{"compound": "Sn2Ca5As6", "space_group": "C2/m", "method": "HSE", "calculated energy gap [eV]": 1.32}
{"compound": "PbCa2F6", "space_group": "Pnma", "method": "HSE", "calculated energy gap [eV]": 6.19}
{"compound": "BaHfSi3O9", "space_group": "P-6c2", "method": "r²SCAN", "calculated energy gap [eV]": 5.33}
{"compound": "Rb4NiPtAs4", "space_group": "C2/m", "method": "HSE", "calculated energy gap [eV]": 1.41}
{"compound": "Ni8OSe15", "space_group": "Cm", "method": "HSE", "calculated energy gap [eV]": 0.00}
{"compound": "Li2SrGeS4", "space_group": "I-42m", "method": "G0W0 with spin-orbit coupling", "calculated energy gap [eV]": 4.09, "expt.": "band gap = 3.75 eV (tetragonal)"}
{"compound": "K2ZnSb(SH)S3", "space_group": "P-1", "method": "HSE", "calculated energy gap [eV]": 3.69}
{"compound": "Zr5Sc2O13", "space_group": "R3", "method": "HSE", "calculated energy gap [eV]": 5.63}
{"compound": "GaMg2LiTe4", "space_group": "I-4", "method": "HSE", "calculated energy gap [eV]": 2.48}
{"compound": "Hf2N2S", "space_group": "P-3m1", "method": "HSE06 with spin-orbit coupling", "calculated energy gap [eV]": 1.77}
{"compound": "In7As5Te3", "space_group": "Cc", "method": "HSE", "calculated energy gap [eV]": 0.34}
{"compound": "RbNb3O8", "space_group": "P21/m", "method": "HSE", "calculated energy gap [eV]": 3.96}
{"compound": "GaBeCuSe3", "space_group": "P21", "method": "DD-r²SCANH with spin-orbit coupling", "calculated energy gap [eV]": 2.38}
{"compound": "CaAg2TiO4", "space_group": "C2/c", "method": "HSE", "calculated energy gap [eV]": 3.10}
{"compound": "PbO (lead monoxide)", "space_group": "P4/nmm", "method": "G0W0 with spin-orbit coupling", "calculated energy gap [eV]": 2.55, "expt.": "band gap = 1.92 eV (α-PbO litharge, tetragonal)"}
{"compound": "Pd2ScY", "space_group": "Fm-3m", "method": "LDA", "calculated energy gap [eV]": 0.00}
{"compound": "WYN3", "space_group": "Pna21", "method": "HSE", "calculated energy gap [eV]": 2.11}
{"compound": "SnBeAs2", "space_group": "Pna21", "method": "G0W0 with spin-orbit coupling", "calculated energy gap [eV]": 1.18}
{"compound": "Ta3InCdHgTl2O14", "space_group": "C2/m", "method": "DD-RSH-CAM with spin-orbit coupling", "calculated energy gap [eV]": 2.39}
{"compound": "K2B4N5H", "space_group": "Pnma", "method": "HSE", "calculated energy gap [eV]": 3.35}
{"compound": "CuGePSe", "space_group": "Pca21", "method": "r²SCAN", "calculated energy gap [eV]": 0.47}
{"compound": "B3 aluminium phosphide", "method": "HSE", "calculated energy gap [eV]": 2.29, "expt.": "band gap = 2.41 eV (adamantine, 300 K)"}
{"compound": "MgGa2SnAs4", "space_group": "I-42m", "method": "G0W0 with spin-orbit coupling", "calculated energy gap [eV]": 1.20}
{"compound": "InAl7Sb8", "space_group": "Pmn21", "method": "r²SCAN+rVV10", "calculated energy gap [eV]": 1.05}
{"compound": "Li2(NH3)2AsH", "space_group": "C2", "method": "G0W0 with spin-orbit coupling", "calculated energy gap [eV]": 3.70}
{"compound": "Ba2CeYTi2N6", "space_group": "P21", "method": "HSE", "calculated energy gap [eV]": 1.86}
{"compound": "W8MnCu6PbO32", "space_group": "P1", "method": "r²SCAN+U", "calculated energy gap [eV]": 1.31}
{"compound": "NiBi2O4", "space_group": "P4/ncc", "method": "HSE", "calculated energy gap [eV]": 2.25}
{"compound": "Nb3Ru7O20", "space_group": "P21/m", "method": "r²SCAN", "calculated energy gap [eV]": 0.00}
{"compound": "Zn5S3F4", "space_group": "C2221", "method": "HSE", "calculated energy gap [eV]": 3.21}
{"compound": "ThPtTe", "space_group": "P4/nmm", "method": "HSE", "calculated energy gap [eV]": 0.00}
{"compound": "Ti12V2Mo2N15", "space_group": "Immm", "method": "r²SCAN", "calculated energy gap [eV]": 0.00}